Calculated properties

crystal	case	functional	remark	transition level above valence band of amorphous InGaZnO4 (+2/0) [eV]
O-vacancy defect near the interface of an amorphous SiO₂ film on amorphous InGaZnO₄ (model #2)	0.5 Å deep in a-InGaZnO₄, measured from interface 2	HISS	one site in one model; one charge is only metastable; the glass itself may hold the carrier; the defect moves or rebonds away from this site; a lower structure may be missing; the same calculation in HSE06 missed its lab check	3.67